* Σ3 (111)[1-10] symmetric tilt CSL boundary in CsCl-type NiAl with Ni substituted by Zn, solute at its minimum-energy site, area per solute 0.57 nm²: r²SCAN minimum Zn-Ni distance from the solute 2.30 Å, minimum Zn-Al distance from the solute 2.49 Å, net atomic charge of the Zn solute (Bader) -1.05 e, Voronoi polyhedral volume of the Zn solute atom 12.9 Å³